Computed values

## Hg2SnSiAs4 (space group I-42m, No. 121)
HSE06 results
mean density of states in a window of roughly ±0.2 eV centred on E_F: 0.019 states/eV per atom
Hill shear modulus: 29.79 GPa
Hill-averaged Young's modulus: 76.97 GPa
elastic stiffness c11: 85.22 GPa
elastic stiffness c12: 48.96 GPa
elastic stiffness c13: 48.55 GPa

## W5Ta4 (space group C2/m, No. 12), on the lattice of W5Mo4
HSE06 results
mean density of states in a window of roughly ±0.2 eV centred on E_F: 0.442 states/eV per atom

## Ti5Ru (space group Cmmm, No. 65), +2% uniaxial strain along [100]
PBEsol results
mean density of states in a window of roughly ±0.2 eV centred on E_F: 1.281 states/eV per atom
total energy per atom referenced to zero strain: 3.448 meV atom⁻¹
uniaxial normal stress (compression negative): 3.470 GPa

## NbCu2Al (space group P4mm)
HSE06 results
mean density of states in a window of roughly ±0.2 eV centred on E_F: 0.290 states/eV per atom
mean magnitude of the group velocity on the Fermi surface: 7.096 10⁵ m/s

## CsCl-type RhAl, -2% uniaxial strain along [110]
LDA (VWN) results
mean density of states in a window of roughly ±0.2 eV centred on E_F: 0.318 states/eV per atom
mean magnitude of the group velocity on the Fermi surface: 5.186 10⁵ m/s

## TaMoAu2 (space group Pmmm, No. 47), on the lattice of TaMoIr2
PBEsol results
mean density of states in a window of roughly ±0.2 eV centred on E_F: 0.912 states/eV per atom
mean magnitude of the group velocity on the Fermi surface: 3.756 10⁵ m/s
direction-averaged ω_p: 5.947 eV
(ρλ)_avg over directions: 7.121 10⁻¹⁶ Ω m²

## YRu2Zn2C (space group P4/mmm, No. 123)
r2SCAN results
mean density of states in a window of roughly ±0.2 eV centred on E_F: 0.427 states/eV per atom
direction-averaged ω_p: 4.166 eV
ab-plane unscreened plasma frequency: 4.362 eV
free-carrier plasma energy in the c direction: 3.744 eV
(ρλ)_avg over directions: 14.96 10⁻¹⁶ Ω m²
ρ_0λ within the basal plane: 13.20 10⁻¹⁶ Ω m²

## Y3RhZn2 (space group P4/mmm, No. 123)
r2SCAN results
mean density of states in a window of roughly ±0.2 eV centred on E_F: 0.636 states/eV per atom

## Mo2Sn3Ge (space group Fmm2)
rSCAN results
mean density of states in a window of roughly ±0.2 eV centred on E_F: 0.382 states/eV per atom

## HfTi2Zn3 (space group P-3m1, No. 164)
AM05 results
mean density of states in a window of roughly ±0.2 eV centred on E_F: 0.399 states/eV per atom

## ZrMoV4 (space group F-43m, No. 216)
PBEsol results
mean density of states in a window of roughly ±0.2 eV centred on E_F: 1.442 states/eV per atom
Hill shear modulus: 27.07 GPa
Hill-averaged Young's modulus: 77.52 GPa
elastic stiffness c11: 213.9 GPa
elastic stiffness c12: 176.4 GPa
elastic stiffness c44: 34.61 GPa

## Ba2ZnIn3 (space group Cm, No. 8), on the lattice of Ba2MgIn3
PBEsol+D3(BJ) results
mean density of states in a window of roughly ±0.2 eV centred on E_F: 0.533 states/eV per atom

## Ti2VMoN2 (space group Imm2, No. 44), -3% uniaxial strain along [001], other dimensions held
r2SCAN results
mean density of states in a window of roughly ±0.2 eV centred on E_F: 0.638 states/eV per atom
total energy per atom referenced to zero strain: 9.110 meV atom⁻¹
uniaxial normal stress (compression negative): -8.313 GPa

## TaRuSi (space group Cmcm)
PBEsol results
mean density of states in a window of roughly ±0.2 eV centred on E_F: 0.603 states/eV per atom
Hill shear modulus: 117.5 GPa
Hill-averaged Young's modulus: 305.3 GPa
direction-averaged ω_p: 4.462 eV
(ρλ)_avg over directions: 11.03 10⁻¹⁶ Ω m²
polycrystalline Poisson's ratio ν (Hill average): 0.299

## Zr3S4Te2 (space group P3m1)
r2SCAN results
mean density of states in a window of roughly ±0.2 eV centred on E_F: 0.204 states/eV per atom

## Mn2CoB2 (space group Cmmm, No. 65)
PBEsol+SOC results
mean density of states in a window of roughly ±0.2 eV centred on E_F: 0.695 states/eV per atom
maximum site-projected spin moment: 2.164 μB
magnitude of the largest atomic orbital magnetic moment: 0.063 μB